DFT results

3R-TaS2 [R3m] by r2SCAN+rVV10 -> E_form -1.21 eV per atom; vs experiment: TaS2 (phase not stated): formation enthalpy -84.6 kcal/mol (298 K)
FeNb2P3 [No. 167] by GGA-PBE -> total magnetic moment per atom 0.00 Bohr magnetons per atom
Nb3Ba2RbO10 [No. 1] by GGA-PBEsol -> density 5.77 g/cc
MnSnB2O6 [No. 148] by PBE+U -> E_form -2.40 eV per atom
RuAlO4 [No. 14] by r2SCAN meta-GGA -> total magnetic moment per atom 0.00 Bohr magnetons per atom
NaFeF4 [I41md] by r2SCAN+U -> E_form -2.75 eV per atom
Ni2UGe2 [No. 139] by GGA-PBEsol -> total magnetic moment per atom 0.00 Bohr magnetons per atom
Ni5O6 [C2/m] by r2SCAN+U -> density 6.12 g/cc